Calculated properties

Compound & Symmetry & System & Method & DOS within ~0.4 eV of EF [states/eV per atom] & Spin polarisation near the Fermi level [%] & net spin magnetic moment per cell [Bohr magnetons] & Largest local magnetic moment (spin contribution) [Bohr magnetons] \\
\hline
intermetallic IrCo2Ga & No. 216 & manganese dopant on a cobalt site (Mn_Co) (next to 4 Co and 4 Ir), 25% Mn-doped & DFT-r2SCAN & 0.472 & -19.29 & 8.732 & 3.452 \\